Simulation summary

- lone copper adatom at an A step on Cu(111) whose edge has tin in every second site: transition-state theory on r2SCAN+rVV10 (remark: this method missed its lab check on barriers; the adatom is metastable, as it's lower once it enters or rearranges the surface; the added element's arrangement is assumed) rate per path of hopping along the step's foot (25 °C) 1.1e+08 s⁻¹, rate per path of hopping along the step's foot (100 °C) 8.9e+08 s⁻¹, rate per path of hopping along the step's foot (250 °C) 9.3e+09 s⁻¹, rate per path of hopping along the step's foot (400 °C) 3.4e+10 s⁻¹